With DFT (PBEsol), we obtain for N substituting for O (3-fold site) in ScIn2AlO6 (C2/m) (1 in 24) an energy of substitution of 4.7 eV.

Calculations on the point defect Ni_Cr in tetragonal CrV5W2 (I4/mmm) (1 in 4) with r2SCAN meta-GGA yield an average DOS within approximately ±0.4 eV of the Fermi level of 1.008 states/eV per atom.